Calculated properties

When the recoil ejection of O from the surface of bare hexagonal La2O3(0001) (10.56 eV O recoil perpendicular to and away from the surface, outermost site, 3 O–La surface bonds, cell area 1.20 nm², 0 K, one run) is calculated with r2SCAN molecular dynamics, the net upward shift of the oxygen atom 4.83 fs into the trajectory is 0.54 Å, the net upward shift of the oxygen atom 9.97 fs into the trajectory is 1.07 Å, the net upward shift of the oxygen atom 14.81 fs into the trajectory is 1.52 Å, the net upward shift of the oxygen atom 21.71 fs into the trajectory is 2.05 Å, the net upward shift of the oxygen atom 30.02 fs into the trajectory is 2.58 Å and the net upward shift of the oxygen atom 37.79 fs into the trajectory is 3.03 Å. When Tc replacing Si in beta-Si3N4 (spin state with total moment 2 μB for defect charge -3 and 3 μB for defect charge -4, metastable form of the defect at charge -3) is calculated with r2SCAN (remark: one charge is never the lowest (negative U); an unsure charge correction; one vibration describes it poorly; such values missed their lab check), the Huang–Rhys factor S for relaxation in charge state -3 from the geometry of charge state -4 is 22, the effective mode energy in charge state -3, one-dimensional -3/-4 configuration coordinate is 50 meV, the Huang–Rhys factor S for relaxation in charge state -4 from the geometry of charge state -3 is 17, the effective mode energy in charge state -4, one-dimensional -3/-4 configuration coordinate is 55 meV, the emission linewidth at 0 K for electron capture by the -3 charge state is 0.43 eV and the PL FWHM (0 K, hole capture, initial charge -4) is 0.43 eV.